According to HSE06, Ti₃Rh₂In₃ in P6̄2m has a N(E) within ~0.2 eV of E_F of 0.235 states/eV per atom.
According to OFR2, ordered In₀.₅Ga₀.₅P₀.₂₅Sb₀.₇₅ in P3m1 (under 6 GPa) has a calculated VBM–CBM gap of 0.0 eV.
At the HSEsol level, Mn₃Al₂Si in Cmmm (at the lattice parameters of Mn₃Al₂Ge) shows a magnetic moment of 1.6 Bohr magnetons per atom.
At the SevenNet-0 (machine-learned potential) level, ordered CaSrSi₀.₅Ge₀.₅ in P4̄m2 (under 4.5 GPa) shows an atomic volume of 30 Å³ per atom.